We ran GFN1-xTB (tight binding) on Sn3GeSi2 (P3m1) (+0.5% biaxial strain in the (10-10) plane) and found that its elastic strain energy is 0.414 meV per atom and its half-trace of the in-plane stress tensor (compression negative) is 0.484 GPa. When orthorhombic AsGaIn2Sb2 (#44) (+1.2% isotropic strain within the (010) plane) is calculated with PET-OMat-S (machine-learned potential), the elastic strain energy is 2.350 meV per atom and the half-trace of the in-plane stress tensor (compression negative) is 0.982 GPa. We ran PET-OMat-S (machine-learned potential) on tetragonal C2Mn6SiSn (#123) (+2.4% isotropic strain within the (001) plane) and found that its elastic strain energy is 11.71 meV per atom and its half-trace of the in-plane stress tensor (compression negative) is 6.027 GPa. We ran PBEsol on wurtzite cadmium oxide (+1% isotropic strain within the (0001) plane) and found that its elastic strain energy is 0.734 meV per atom and its half-trace of the in-plane stress tensor (compression negative) is 0.673 GPa. We ran PBEsol on cubic perovskite potassium niobate (+2.25% shear deformation between [001] and [110]) and found that its elastic strain energy is 1.896 meV per atom and its τ_shear is 2.127 GPa. We ran r2SCAN on orthorhombic HfO8Zr3 (#38) (-1% isotropic strain within the (001) plane) and found that its elastic strain energy is 4.504 meV per atom and its half-trace of the in-plane stress tensor (compression negative) is -6.125 GPa. We ran r2SCAN on tetragonal SSeZn2 (#115) (+0.75% isotropic strain within the (001) plane) and found that its elastic strain energy is 0.513 meV per atom and its half-trace of the in-plane stress tensor (compression negative) is 0.591 GPa. When a sheet of NbOBrI (+3% biaxial strain in its plane) is calculated with rVV10, the elastic strain energy is 14.81 meV per atom and the average in-plane stress σ_2D (+ tensile, − compressive) is 2.096 N/m. We ran MACE-MPA-0 (machine-learned potential) on orthorhombic HfO6Sr2Ti (#38) (-4.5% [010] uniaxial strain) and found that its elastic strain energy is 20.39 meV per atom and its uniaxial stress (+ tensile, − compressive) is -11.07 GPa. When trigonal Hf2NbO6 (#164) (-1.2% [0001] uniaxial strain) is calculated with MACE-MPA-0 (machine-learned potential), the elastic strain energy is 0.724 meV per atom and the uniaxial stress (+ tensile, − compressive) is -1.798 GPa. We ran rVV10 on molybdomenite (lead selenite) (-0.8% isotropic strain within the (001) plane) and found that its elastic strain energy is 0.883 meV per atom and its half-trace of the in-plane stress tensor (compression negative) is -1.075 GPa. We ran PBEsol on orthorhombic As2In3P (#25) (+1% isotropic strain within the (001) plane) and found that its elastic strain energy is 1.145 meV per atom and its half-trace of the in-plane stress tensor (compression negative) is 0.681 GPa. When tetragonal BaCu2S2 (#139) (+2% [100] uniaxial strain) is calculated with PET-MAD-S 1.6 (machine-learned potential), the elastic strain energy is 2.959 meV per atom and the uniaxial stress (+ tensile, − compressive) is 2.377 GPa. We ran PET-OMat-S (machine-learned potential) on rock-salt ZrN (Fm-3m) (+1% uniaxial strain along [111]) and found that its elastic strain energy is 0.988 meV per atom and its uniaxial stress (+ tensile, − compressive) is 2.609 GPa. We ran Vashishta (force field) on α-quartz silica (-1.5% isotropic strain within the (0001) plane) and found that its elastic strain energy is 1.365 meV per atom and its half-trace of the in-plane stress tensor (compression negative) is -1.179 GPa. We ran PBEsol on monoclinic HfO8Ti3 (#6) (-1% isotropic strain within the (001) plane) and found that its elastic strain energy is 0.551 meV per atom and its half-trace of the in-plane stress tensor (compression negative) is -0.380 GPa. We ran bond-order (force field) on Cd5SeTe4 (R3m) (+1.6% biaxial strain in the (0001) plane) and found that its elastic strain energy is 3.824 meV per atom and its half-trace of the in-plane stress tensor (compression negative) is 1.155 GPa. When rutile zinc fluoride (+1.6% isotropic strain within the (001) plane) is calculated with PBE, the elastic strain energy is 1.756 meV per atom and the half-trace of the in-plane stress tensor (compression negative) is 1.812 GPa. We ran PET-OMat-S (machine-learned potential) on tetragonal Fe2MnNi3 (#123) (-1.6% isotropic strain within the (001) plane) and found that its elastic strain energy is 3.002 meV per atom and its half-trace of the in-plane stress tensor (compression negative) is -2.743 GPa. When trigonal selenium (#154) (-1.5% [1-100] uniaxial strain) is calculated with PET-OMAD-S+D3(BJ) (machine-learned potential), the elastic strain energy is 0.157 meV per atom and the uniaxial stress (+ tensile, − compressive) is -0.626 GPa. When monoclinic CrFe4 (#12) (+2.4% [001] uniaxial strain) is calculated with MEAM (force field), the elastic strain energy is 5.560 meV per atom and the uniaxial stress (+ tensile, − compressive) is 6.129 GPa. When Au3Bi3In2Sn (P3m1) (+2% biaxial strain in the (0001) plane) is calculated with PET-OMAD-S (machine-learned potential), the elastic strain energy is 2.021 meV per atom and the half-trace of the in-plane stress tensor (compression negative) is 0.539 GPa. When monoclinic Ge4O12TiZr (#5) (+2.4% shear deformation between [001] and [010]) is calculated with PBE, the elastic strain energy is 1.075 meV per atom and the τ_shear is 1.050 GPa. We ran SevenNet-l3i5+D3(BJ) (machine-learned potential) on rhombohedral As2PbSn (#160) (-1.6% isotropic strain within the (0001) plane) and found that its elastic strain energy is 3.608 meV per atom and its half-trace of the in-plane stress tensor (compression negative) is -1.089 GPa. When trigonal Al2Ni (#164) (under uniaxial strain of -2.4% in the [0001] direction, other dimensions fixed) is calculated with PET-MAD-S 1.6 (machine-learned potential), the elastic strain energy is 7.692 meV per atom and the uniaxial stress (+ tensile, − compressive) is -7.768 GPa. When hexagonal AlAu2Mg (#194) (-2% [0001] uniaxial strain) is calculated with EAM (force field), the elastic strain energy is 2.912 meV per atom and the uniaxial stress (+ tensile, − compressive) is -2.514 GPa. When VWC2 (Pmm2) (-4.5% biaxial strain in the (001) plane) is calculated with MACE-MPA-0 (machine-learned potential), the elastic strain energy is 102.4 meV per atom and the half-trace of the in-plane stress tensor (compression negative) is -39.61 GPa. When tetragonal Al2Ru (#139) (under uniaxial strain of -1.5% in the [100] direction, other dimensions fixed) is calculated with PBE, the elastic strain energy is 3.212 meV per atom and the uniaxial stress (+ tensile, − compressive) is -4.575 GPa. When a nanosheet of BN (boron nitride) (biaxial strain ε_∥ = -1%) is calculated with r2SCAN, the elastic strain energy is 6.655 meV per atom and the average in-plane stress σ_2D (+ tensile, − compressive) is -3.878 N/m. When orthorhombic BrClO5Pb3W (#63) (-3% biaxial strain in (010), no Poisson relaxation) is calculated with PET-OMat-S (machine-learned potential), the elastic strain energy is 15.74 meV per atom and the half-trace of the in-plane stress tensor (compression negative) is -4.511 GPa. When monoclinic Co6HfSi6Zr2 (#12) (+1.5% [100] uniaxial strain) is calculated with PET-OMat-S (machine-learned potential), the elastic strain energy is 2.211 meV per atom and the uniaxial stress (+ tensile, − compressive) is 3.413 GPa. We ran MACE-MPA-0 (machine-learned potential) on rhombohedral AlGaO3 (#161) (+0.5% [1-100] uniaxial strain) and found that its elastic strain energy is 0.229 meV per atom and its uniaxial stress (+ tensile, − compressive) is 1.581 GPa.